First-principles data

| Compound | Functional | Remark | V_Ta formation energy [eV] | Formation energy of the Ta self-interstitial atom (SIA) [eV] |
|---|---|---|---|---|
| Ta self-diffusion in bulk bcc Ta | r2SCAN | this method missed its lab check | 3.07 | 4.92 |